{"formula": "U2PN2", "sg": "P-3m1", "case": "(10-11) surface, 5.8 Å film", "xc": "DFT (LDA)", "remark": "doubtful", "surface formation energy [J m-2]": 2.27}
{"formula": "AgCdGaTe3", "sg": "Cm, monoclinic", "case": "(010) surface, 6.7 Å film", "xc": "WC", "remark": "doubtful: it includes the strain energy of another functional's geometry", "surface formation energy [J m-2]": 0.32}
{"formula": "LiSnAs", "sg": "R-3m", "case": "(10-11) surface, 3.6 Å film", "xc": "DFT-PBEsol", "surface formation energy [J m-2]": 0.51}
{"formula": "Ti4MoCo3", "sg": "P4/mmm", "case": "(110) surface, 10.7 Å film", "xc": "DFT-PBEsol", "surface formation energy [J m-2]": 2.22}